Computed values

compound & system & functional & remark & result \\
\hline
amorphous SiO2 with 4.1 OH per nm² & reaction C5H9O2* + H2 → tBuCOOH + H* at a full inhibitor layer of pivalic acid (bound by tBuCOOH + OH* → C5H9O2* + H2O; 2.8 per nm²), 1.45 nm² cell, gas at 10 Pa & transition-state theory on r2SCAN+rVV10 & this method missed its lab check on layers' densities and losses; one patch of a glass that a learned potential made; the slab has a lower form & Arrhenius parameter Ea for the rate constant from the adsorbed state at 250 °C 1.88 eV; lg(A/s⁻¹) for the forward reaction of the adsorbed reactant, T = 250 °C 9.8; log10 of the rate constant from the adsorbed state in s⁻¹ at 250 °C -8.2; log10 of the rate constant of the reverse reaction in s⁻¹ at 250 °C 2.1; log10 of the fraction of impinging molecules that react at 250 °C -20.8 \\
Ru(0001) (clean surface) & reaction [C2H3O2]* + TiCl4 → Cl* + [C2H3O2]TiCl3* at a full inhibitor layer of acetic acid (bound by AcOH → C2H3O2* + ½ H2; 7.6 per nm²), less one molecule per cell,, 1.57 nm² surface unit cell, gas-phase pressure of 10 Pa & transition-state theory on r2SCAN+rVV10 & not checked against measurements; from a constrained structure, not a true saddle; with estimated vibrations & Arrhenius parameter Ea for the rate constant from the adsorbed state at 250 °C 0.27 eV; lg(A/s⁻¹) for the forward reaction of the adsorbed reactant, T = 250 °C 12.7; log10 of the rate constant from the adsorbed state in s⁻¹ at 250 °C 10.0; log10 of the rate constant of the reverse reaction in s⁻¹ at 250 °C 0.8; log10(r_fwd / s⁻¹) per site at 250 °C, reverse reaction neglected 3.5 \\
a-Si₃N₄ with an areal density of 4.3 per nm² for NH₂ and 4.3 per nm² for NH & reaction RuO4 → RuO4* (in which the surface's Si-N bond parts) at a full inhibitor layer of CF3COOH (bound by CF3COOH + NH2* → C2O2F3* + NH3; 3.4 per nm²), less one molecule per cell,, 1.16 nm² surface unit cell, gas-phase pressure of 10 Pa & transition-state theory on rev-vdW-DF2//r2SCAN+rVV10 & not checked against measurements; a lower path may exist; a structure isn't fully relaxed; from a constrained structure, not a true saddle; its edge-sharing tetrahedra may be unusually reactive; one patch of a glass that a learned potential made; the slab has a lower form; with estimated vibrations & Arrhenius parameter Ea for the rate constant from the adsorbed state at 250 °C 4.67 eV; log10 of the rate constant from the adsorbed state in s⁻¹ at 250 °C -32.7; log10 of the fraction of impinging molecules that react at 250 °C -44.8 \\
amorphous HfO₂ film surface with an areal OH density of 6.7/nm² & reaction O-H* + HfCp2Cl2 → O-Hf(C5H5)Cl2* + CpH (HfCp2Cl2 = dichlorobis(cyclopentadienyl)hafnium) at a full inhibitor layer of acetic acid (bound by AcOH + OH* → C2H3O2* + H2O; 6.7 per nm²), less one molecule per cell,, 1.19 nm² surface unit cell, gas-phase pressure of 10 Pa & transition-state theory on HSE06-D3(BJ)//r2SCAN+rVV10 & not checked against measurements; a surface atom is drawn up, over an unknown barrier; from a constrained structure, not a true saddle; one patch of a glass that a learned potential made; the true top may be higher; with estimated vibrations & Arrhenius parameter Ea for the rate constant from the adsorbed state at 250 °C 1.63 eV; log10 of the rate constant from the adsorbed state in s⁻¹ at 250 °C -4.1; log10 of the rate constant of the reverse reaction in s⁻¹ at 250 °C -3.4; log10 of the fraction of impinging molecules that react at 250 °C -14.9 \\
W(110) (clean surface) & reaction AlMe2(OiPr) → AlC4H10O* + CH3* (AlMe2(OiPr) = isopropoxodimethylaluminium) at a full inhibitor layer of bis(dimethylamino)dimethylsilane (bound by SiMe2(NMe2)2 → SiC4H12N* + C2H6N*; 1.3 per nm²), 1.48 nm² surface unit cell, gas-phase pressure of 10 Pa & transition-state theory on rev-vdW-DF2//r2SCAN+rVV10 & not checked against measurements; from a constrained structure, not a true saddle; the top may be a constrained point on the way into the layer; with estimated vibrations & Arrhenius parameter Ea for the rate constant from the adsorbed state at 250 °C 0.74 eV; log10 of the rate constant from the adsorbed state in s⁻¹ at 250 °C 3.6; log10 of the rate constant of the reverse reaction in s⁻¹ at 250 °C 1.9; log10(r_fwd / s⁻¹) per site at 250 °C, reverse reaction neglected -5.9 \\